DFT results

crystal; space group; functional; result
Mo3Rh; Pm-3n; r²SCAN; net magnetic moment 0.00 μB/atom
trigonal GaSrSbO; P3m1; r²SCAN; volume 23.6 Å³/atom
orthorhombic YSeF; Pmmn; HSE; calculated band gap 2.88 eV
rhombohedral LiSbTe2; R-3m; r²SCAN; electronic permittivity by r2SCAN 17.24